{"formula": "YSi₂", "case": "(110) film, thickness ≈ 8 Å, Lu substituted for the outermost Y", "xc": "DFT (LDA)", "electronic density of states near the Fermi level (within about 0.2 eV) [states/eV per atom]": 0.452}
{"formula": "NbNiSi", "sg": "Pnma", "case": "(0 0 1) face, 14.0 Å thin film", "xc": "DFT-PBEsol", "electronic density of states near the Fermi level (within about 0.2 eV) [states/eV per atom]": 0.789}